DFT results

| compound | space group | system | theory | result |
|---|---|---|---|---|
| ScHfRhZn | P4mm, No. 99 | - | GGA-PBEsol | density of states within about 0.4 eV of the Fermi level 0.699 states/eV per atom |
| AuNiSb | F4̄3m, No. 216 | neutral interstitial B atom (Bᵢ), 24 atoms/cell | WC | density of states within about 0.4 eV of the Fermi level 0.482 states/eV per atom |
| Rh₅InAl₄ | P4/mmm, No. 123 | Zn on the Al site (ZnAl) (site 1 of 2), substitution level 1/16 | HSEsol | density of states within about 0.4 eV of the Fermi level 0.186 states/eV per atom |
| AuCu₂Zn | Pmmm, No. 47 | Ga on the Cu site (GaCu), substitution level 1/16 | WC | density of states within about 0.4 eV of the Fermi level 0.287 states/eV per atom |
| Hf3PAs | Cmcm | - | HSE06 hybrid DFT | density of states within about 0.4 eV of the Fermi level 0.344 states/eV per atom |
| Sn₃Te | P4/mmm, No. 123 | I on the Te site (ITe), substitution level 1/8 | SCAN+rVV10 | density of states within about 0.4 eV of the Fermi level 0.465 states/eV per atom |
| Ti₆PdAu | Pm3̄, No. 200 | - | GGA-PBEsol | density of states within about 0.4 eV of the Fermi level 1.200 states/eV per atom |
| La₄FeCuCo₂Ge₈ | Cm, No. 8 | - | GGA-PBEsol | density of states within about 0.4 eV of the Fermi level 0.587 states/eV per atom; highest zone-centre vibration of the computed cell 323.3 cm⁻¹; energy of mixing from La2FeCoGe4 and La2CuCoGe4 in the Amm2 structure -11.73 meV/atom |